{"compound": "MgTaCo2", "space_group": "Fm-3m", "system": "on the lattice of MgZrCo2", "method": "DFT-r2SCAN", "mean distance to the nearest neighbour [Å]": 2.651, "mean distance from the Ta site to its 8 nearest neighbours [Å]": 2.651}
{"compound": "Mn4Co2SnSi", "space_group": "P-4m2, tetragonal", "method": "DFT-r2SCAN", "remark": "doubtful: it includes the strain energy of another functional's geometry", "formation energy [eV per atom]": 0.05}
{"compound": "Ag9Cu", "space_group": "P4/m", "method": "DFT-HSE06", "density of states within about 0.2 eV of the Fermi level [states/eV per atom]": 0.243}
{"compound": "Ru2BiO6", "space_group": "P-31m, trigonal", "system": "(0001) in-plane biaxial strain of +2%", "method": "DFT-PBEsol", "remark": "doubtful: the average over energy may be far from the value at the Fermi level itself, and can even change the other way", "density of states within about 0.2 eV of the Fermi level [states/eV per atom]": 0.751}
{"compound": "Cd3Y4Fe2", "space_group": "P2/m, monoclinic", "system": "(010)-layered antiferromagnetic order", "method": "DFT-r2SCAN", "remark": "doubtful: it includes the strain energy of another functional's geometry", "energy relative to the ferromagnetic start [meV per Fe atom]": 183.0}
{"compound": "Sc5HfLi4", "space_group": "P4/mmm, tetragonal", "method": "DFT-r2SCAN", "formation energy [eV per atom]": 0.19}
{"compound": "Hf3PbO", "space_group": "Cmcm, orthorhombic", "system": "(010) in-plane biaxial strain of -3%", "method": "v2-sregTM", "density of states within about 0.2 eV of the Fermi level [states/eV per atom]": 0.523}
{"compound": "Sn2Si5C", "space_group": "I-4, tetragonal", "system": "(001) in-plane biaxial strain of +1.2%", "method": "vdW-DF-cx", "volume [Å³ per atom]": 20.5}
{"compound": "VCrC", "space_group": "P-31m, trigonal", "method": "DFT-r2SCAN", "volume [Å³ per atom]": 10.2}
{"compound": "HgPbTe2", "space_group": "P63mc, hexagonal", "method": "DFT (LDA)", "formation energy [eV per atom]": -0.09}
{"compound": "Nb8Rh", "space_group": "Fmmm, orthorhombic", "method": "MACE-MPA-0 (machine-learned potential)", "remark": "without LO-TO splitting", "highest zone-center phonon frequency [cm⁻¹]": 214}
{"compound": "Rb2LaBiSe4", "space_group": "P2/m, monoclinic", "system": "at p = 1 GPa", "method": "PET-OMat-S (machine-learned potential)", "bulk modulus [GPa]": 35}
{"compound": "BaZrTi2O7", "space_group": "C2", "method": "DFT-HSE06", "calculated smallest direct gap [eV]": 5.546}
{"compound": "C10H10I2CdN6O2", "space_group": "P-1, triclinic", "method": "rVV10", "volume [Å³ per atom]": 12.5}
{"compound": "MnIr3", "space_group": "I4/mmm, tetragonal", "system": "parallel spins", "method": "DFT-r2SCAN", "net magnetic moment [μB per atom]": 0.77}
{"compound": "MnAl", "space_group": "P4/mmm", "system": "+3% uniaxial strain along [110]", "method": "DFT-PBEsol", "lattice constant a [Å]": 2.771, "lattice constant c [Å]": 3.345, "density [g/cm³]": 5.297, "mean distance to the nearest neighbour [Å]": 2.553, "shortest distance from Mn to its first shell of neighbours [Å]": 2.553, "longest distance from Mn to its first shell of neighbours [Å]": 2.771, "experiment": "unstrained MnAl (τ (L1_0), P4/mmm): density = 5.2 g/cm³; unstrained MnAl (τ, tetragonally distorted CsCl type, P4/mmm): a = 2.77, c = 3.54 Å"}